polar orthorhombic (Pca21) Hf0.5Zr0.5O2 with Ga on 6.25% of the cation sites and compensating vacancies on 1.56% of the O sites, clamped to the polar phase's (001) plane at -1% biaxial strain, in its own lowest orientation, one quasi-random Hf15Zr15Ga2O63 cell by HSE06 on r2SCAN+rVV10 geometries (remark: not checked against measurements) -> relative energy with respect to the ferroelectric Pca2_1 film 0.0 meV per formula unit
trisilylamine adsorbed on bare TiN(100), coverage 0.86 per nm², reacted: its N on 1 Ti, 2 of its Si on 1 N, 4 of its H on 1 Ti, rearranged, and in the adsorbate 1 Si-H bond opened and 1 Si-H bond formed by rev-vdW-DF2 (remark: the same calculation in r2SCAN+rVV10 missed its lab check; other products may be lower) -> E_ads for reactive adsorption from the gas phase (negative if exothermic) -2.06 eV
amorphous InGaZnO4, Zn atom (neighbours O at 1.85, 1.91, 1.96 and 2.16 Å; nearest metal Zn at 2.75 Å; 2.4 Å from the defect) at an O vacancy (charge +2; the missing O was bonded to 1 In, 1 Ga and 1 Zn; nearest metals In at 2.1 Å, Ga at 2.3 Å, Zn at 2.4 Å, In at 3.0 Å and In at 3.4 Å) by LAK on r2SCAN geometries (remark: such values missed their lab check; a learned potential made the glass) -> nuclear quadrupole coupling constant C_Q of ⁶⁷Zn 33.4 MHz, ηQ 0.67
4H-SiC (space group P63mc), Fe on Si's site, 4H polytype, hexagonal (h) Si site, neutral, 1e20 defects/cm³, averaged over directions by r2SCAN + T-matrix and Boltzmann transport (remark: this method missed its lab check) -> LTC at 300 K with the defect modelled solely by its mass difference ΔM 283 W/m·K, κL (300 K, defect IFC perturbation only) 358 W/m·K